Computed values

- Ni4Cu in C2/m: LDA theoretical band gap 0.00 eV